DFT results

* a-InGaZnO4 (cooling rate 270 K/ps), Zn atom (bonded to 4 O at 1.91 to 2.03 Å), pristine, quenched model 6: r2SCAN with semicore states (remark: such values missed their lab check; a learned potential made the glass) quadrupole coupling C_Q of ⁶⁷Zn 14.2 MHz